First-principles data

compound	space group	method	density [g/cm³]	energy above competing phases [meV/atom]	cohesive energy [eV/atom]	states at Fermi level [per eV per atom]
AgCu4Pt3O8	P2/m, #10	DFT-r2SCAN	9.29	27	4.26	0.07